At the PBEsol ΔSCF on r2SCAN+rVV10 geometries level, a surface Co atom (bonded to 9 Co, and to C of the adsorbate; level with the adsorbate-free surface's top heavy atom; one of 3 alike) beside reacted SiMe3Cl (split into C2H6Si (on Co), CH3 (on Co) and Cl (on Co)) on bare Co(0001) (coverage 1.19 per nm²) (remark: its lab check passed, but had no case like this; other products may be lower; about the mean of a spin-split line) shows a Co 2p3/2 CLS relative to the substrate component of -0.14 eV.

At the PBEsol ΔSCF on r2SCAN+rVV10 geometries level, a Co atom (bonded to 7 C, and to Si of the surface) of intact adsorbed CoCp(CO)2 on clean Si-Co-Si trilayer-terminated CoSi₂(111) (θ = 0.91 nm⁻²) (remark: its lab check passed, but had no case like this; partly dissociated, with a bond stretched by over 18%; less sure for a transition metal in a compound) shows a Co 2p3/2 CLS relative to the substrate component of 0.99 eV.